According to r2SCAN, the (001) surface of SrSc4Si4 (Pmmn) has a surface energy γ of 0.34 J m⁻². At the r2SCAN level, CsPt2Au (0001) (P63/mmc) (same orientation, cut at a different position) shows a surface energy γ of 0.67 J m⁻².